DFT results

HSE06 predicts that Ca3PbAg4Bi4 (Cm) (remark: doubtful: it includes the strain energy of another functional's geometry) has an energy of mixing from CaAgBi and PbAgBi in the P63mc structure of 9.891 meV/atom.

HSE06 predicts that neutral Va_{Zn} (4-fold site) in Sr2Au4Zn3Ga (#115) (relative to the pure elements, supercell of 30 atoms) (remark: doubtful: it includes the strain energy of another functional's geometry) has a formation energy of 0.77 eV.

vdW-DF2 predicts that a (11-20)-oriented surface of Pb2SnSTe2 (#164) (8.8-Å-thick slab) (remark: doubtful: it includes the strain energy of another functional's geometry) has a surface energy of 0.28 J/m2.

PBEsol predicts that neutral Va_{C} (next to 6 Hf) in Hf3TiC2N2 (#12) (48-atom host supercell) has a density of states within about 0.4 eV of the Fermi level of 0.265 states/eV per atom.

PBEsol predicts that neutral Si_{i} in SrNiSi2 (#160) (32-atom host supercell) has a density of states within about 0.4 eV of the Fermi level of 0.368 states/eV per atom.

r²SCAN predicts that a neutral rubidium-on-potassium antisite defect in ordered Rb0.5K0.5CaSb (P4mm) (24-atom supercell, referenced to the pure elements) has a formation energy of -0.05 eV.

rVV10 predicts that a neutral Zr-on-Ti antisite (site 2 of 2) in ZrTi2Sn2S10 (P3m1) (45-atom cell, from the pure elements) has a formation energy of -0.99 eV.

PBEsol+SOC gives Ca2NiN2 (#139) a largest spin moment on one atom of 0.923 μB and a largest orbital moment on one atom, in size of 0.014 μB.

SOGGA11 gives Pt_{Au} in CaY2Au2CuIn3 (#8) (1/6 substitution) a density of states within about 0.4 eV of the Fermi level of 0.487 states/eV per atom.

r²SCAN predicts that the (11-20) surface of Sc4SnBiN2 (P-6m2) (5.0 Å film) has a mean distance to the nearest neighbour of 2.331 Å, a distance between the film's outermost nuclei of 4.365 Å and a shortest distance between two atoms of 2.047 Å.

HSE12s predicts that Au2AgZn (#123) has a calculated band gap of 0.00 eV.

PET-OMat-S (machine-learned potential) predicts that InGaAlN3 (#25) has a volume of 12.7 Å³/atom.